Computed values

AgCuFeCrO4 (P2/m) was studied in r2SCAN+U, where its D_calc equals 6.10 g/cm3 and its energy above the convex hull of competing phases equals 46 meV per atom. MgZn3O4 (I4/mmm) was studied in r2SCAN, where its D_calc equals 6.14 g/cm3, its energy above the convex hull of competing phases equals 74 meV per atom and its cohesion energy equals 4.08 eV per atom. Within r2SCAN, Hf3Ta2Al2Si (Cmcm, #63) is found to have a D_calc of 11.12 g/cm3, an energy above the convex hull of competing phases of -4 meV per atom, a cohesion energy of 6.39 eV per atom and a D(EF) of 0.34 per eV per atom. Within r2SCAN, AgPtAuO2 (P2/m, #10) is found to have a D_calc of 12.88 g/cm3, an energy above the convex hull of competing phases of 44 meV per atom and a D(EF) of 0.26 per eV per atom.